Calculated properties

InGaZnO<sub>4</sub> (amorphous, low density, 5.53 g/cm³), O atom (bonded to 2 In and 1 Ga; 3.74 Å from the defect) at interstitial H (charge -1; as H on metal; nearest metals Ga at 1.5 Å, Ga at 2.5 Å, Ga at 2.6 Å, Zn at 3.2 Å and Ga at 3.4 Å) by DFT (r2SCAN) (remark: not checked against measurements; a learned potential made the glass; usually not the lowest form at this charge; includes a lasting rearrangement of the glass; without the cell's charged background, about 0.2 eV higher per unit of positive charge; with the core hole its sign may differ) → initial-state O 1s core-level shift (CLS) from the mean O binding energy in the defect-free film -0.21 eV, O 1s BE shift (initial state only, same atom, defective minus pristine) 0.21 eV